First-principles data

| compound | symmetry | experimental value | method | result |
|---|---|---|---|---|
| V2O3F3 | P1 | - | r2SCAN+U | energy above hull (E_hull) 11 meV per atom; ρ_calc 3.46 g/cm3 |
| tetragonal KTlCeBr6 | P4_2nm | - | r2SCAN+rVV10 | EFG Vzz (Ce) 2.52 ×10²¹ V/m²; EFG asymmetry parameter η at the Ce site 0.98 |
| tetragonal YMg4Au5 | P4/mmm | - | r2SCAN | modulus of elasticity in shear 34.0 GPa; Young's modulus of elasticity 90.7 GPa; Poisson's ratio σ 0.33; ρ_calc 10.5 g/cm3; B 90.0 GPa; universal elastic anisotropy (AU) 1.3 |
| orthorhombic Hf5Pd9P7 | Amm2 | - | r2SCAN | interband imaginary permittivity ε″ at 3 eV 14; interband imaginary permittivity ε″ at 5 eV 9.2 |
| monoclinic Ca2BiPdO6 | P2_1/c | - | HSE06 | calculated energy gap 0.00 eV |
| hexagonal Sr3SbN | P6_3/mmc | - | r2SCAN+rVV10 | ab-plane effective electron mass 0.59 m_e; conduction-band effective mass along c 0.33 m_e |
| Pd4Pt4Sn | I4/mmm | - | r2SCAN | Pd 4d partial density of states at the Fermi level per eV per Pd atom 0.90; Pt 5d partial density of states at the Fermi level per eV per Pt atom 1.15; Sn 5s partial density of states at the Fermi level per eV per Sn atom 0.17; Sn 5p partial density of states at the Fermi level per eV per Sn atom 0.16 |
| epsilon-Co | P4_132 | Co (P63/mmc): saturation magnetisation 1.787 T (bulk) | r2SCAN + spin-orbit coupling | spin-only magnetisation 1.94 T |